Zr5Ge4 in P63/mcm | optPBE-vdW | electronic density of states near the Fermi level (within about 0.4 eV): 0.539 states/eV per atom
trigonal barium hafnium vanadium oxide BaHfV2O8 in #164, Nb substituting for vanadium (Nb(V)), 1/6 substitution | hybrid DFT (HSE06) | calculated maximum bandgap in the neighbourhood of the Fermi energy: 4.791 eV | calculated energy separation between the highest filled and lowest empty states: 4.791 eV
AgSeO3 in P21/m | r²SCAN+rVV10 | heat of formation: -0.50 eV/atom
tetragonal tin zinc antimonide SnZn2Sb2 in #108 | DFT-PBEsol (remark: without LO-TO splitting) | highest-frequency Γ mode without LO–TO splitting: 203 cm⁻¹
rhombohedral Cd2Zn2S3Se in #160 | SevenNet-0 (machine-learned potential) | isotropic shear modulus μ (Hill approximation): 19.12 GPa | modulus of elasticity (Hill average): 51.63 GPa | single-crystal elastic constant C11: 87.45 GPa | single-crystal elastic constant C12: 43.76 GPa | single-crystal elastic constant C13: 38.68 GPa | single-crystal elastic constant C33: 100.3 GPa
Mg2ScCu in I4/mmm | DFT (r2SCAN) | average volume per atom: 19.5 Å³ per atom
strontium bismuth iodide Sr2BiI, slab cut parallel to the (11-20) plane, ca. 10 Å thick, in the ordered crystal's own setting, outermost Bi sites occupied by As | BLYP | EA: 1.38 eV
BaO6Cl2 in Fdd2, (010) surface, 13.3 Å film | hybrid DFT (HSE06) | valence band maximum below the vacuum level: 8.19 eV
ZrPtSe2Te2 in P3m1, neutral Te vacancy (site 4 of 4), 36-atom cell | rVV10 (remark: doubtful) | electronic density of states near the Fermi level (within about 0.4 eV): 0.369 states/eV per atom
monoclinic zirconium tantalum tungsten carbide Zr2Ta2WC5 in #12 | vdW-DF3-opt2 | calculated bandgap energy: 0.00 eV
rhombohedral hafnium niobium chromium nitride Hf2NbCr2N5 in #160 | DFT (r2SCAN) | electronic density of states near the Fermi level (within about 0.4 eV): 0.302 states/eV per atom | degree of spin polarisation around EF: 16.75 % | maximum spin magnetic moment on a single atom: 2.604 μ_B
tetragonal gold silver germanide Au5Ag4Ge in #123, (101) facet, film 11.4 angstroms in thickness | DFT-PBEsol | WF: 4.75 eV
tetragonal MgSeO4 in #82, (100) facet, film 10.8 angstroms in thickness | N12-SX | calculated minimum direct energy gap: 5.532 eV
MoWVSe6 in Cm | rev-vdW-DF2 | electronic density of states near the Fermi level (within about 0.4 eV): 0.383 states/eV per atom | degree of spin polarisation around EF: -7.48 % | maximum spin magnetic moment on a single atom: 0.424 μ_B | excess enthalpy over a mechanical mixture of Cm Mo2VSe6 and Cm W2VSe6: -1.697 meV/atom
rhombohedral vanadium chloride VCl3 in #148, atomically thin sheet, 1-layer | rev-vdW-DF2 | ⟨dNN⟩: 2.369 Å | out-of-plane distance between the outermost atoms: 2.728 Å | a-axis lattice constant: 5.939 Å
orthorhombic Co-Ni-Cu compound Co5NiCu2 in #25, neutral Co-on-Cu antisite (Co(Cu)) (next to 10 Co and 2 Cu), 32-atom supercell, referenced to the pure elements | DFT (r2SCAN) | ΔEf: -0.40 eV
ScHfSn, (100) film, about 8 Å thick ({110} on the underlying tetragonal axes) | hybrid DFT (HSE06) | WF: 3.83 eV
TiNb2TaCo4Si4 in Pmm2 | PET-OMat-S (machine-learned potential) | average volume per atom: 13.6 Å³ per atom
trigonal calcium magnesium phosphide CaMg5P4 in #164, (11-20) facet, film 6.3 angstroms in thickness | DFT (r2SCAN) | EA: 3.30 eV
monoclinic Ca5As4P4 in #12, (010) facet, film 6.0 angstroms in thickness | HISS | calculated minimum direct energy gap: 2.037 eV
orthorhombic Sc-Zn-Sn compound Sc6Zn5Sn in #65, (010) facet, film 14.2 angstroms in thickness | DFT (r2SCAN) | specific surface energy: 1.50 J m-2
orthorhombic Nb2CN in #36, As substituting for N (As(N)), 1/8 substitution | PET-OMat-S (machine-learned potential) | ΔE_sub: 3.64 eV
tetragonal GeS2 in #122, Na substituting for Ge (Na(Ge)), 1/10 substitution | PET-OMat-S (machine-learned potential) | ΔE_sub: 1.48 eV
tetragonal yttrium platinum gallium germanide YPt2GaGe in #129 | DFT-PBEsol (remark: without LO-TO splitting) | highest-frequency Γ mode without LO–TO splitting: 271 cm⁻¹
hexagonal yttrium rhodium boride YRh3B2 in #191 | DFT (r2SCAN) | a-axis lattice constant: 5.386 Å | lattice constant c: 3.124 Å
tetragonal strontium aluminum oxide Sr2AlO4 in #139, (001) facet, film 12.4 angstroms in thickness | DFT (r2SCAN) | ⟨dNN⟩: 2.092 Å | vertical distance between the film's topmost and bottommost nuclei: 10.11 Å | shortest nearest-neighbor distance: 1.893 Å
Cd3SnS4 in P4/mmm, neutral Cd vacancy (site 2 of 2), 32-atom cell | DFT-PBEsol | electronic density of states near the Fermi level (within about 0.4 eV): 0.193 states/eV per atom
tetragonal calcium scandium platinum phosphide Ca2ScPt7P3 in #119, neutral Pt-on-P antisite (Pt(P)) (4-fold site), periodic cell with 26 atoms | hybrid DFT (HSE06) | electronic density of states near the Fermi level (within about 0.4 eV): 0.310 states/eV per atom
orthorhombic Au-Cu-Mo compound Au8Cu7Mo in #69, near configuration | DFT-PBEsol | electronic density of states near the Fermi level (within about 0.4 eV): 0.395 states/eV per atom
triclinic calcium indium nitride Ca9In4N in #2, neutral Ca vacancy (V(Ca)) (13-fold site), 28-atom supercell, referenced to the pure elements | DFT (r2SCAN) | ΔEf: 1.71 eV
tetragonal lanthanum tin oxide La10Sn4O3 in #139, neutral La vacancy (V(La)) (site 3 of 4), 34-atom supercell, referenced to the pure elements | DFT-PBEsol | ΔEf: 2.66 eV
orthorhombic Hf-Fe-In compound HfFeIn5 in #47 | DFT-PBEsol | electronic density of states near the Fermi level (within about 0.4 eV): 0.547 states/eV per atom | maximum spin magnetic moment on a single atom: 1.405 μ_B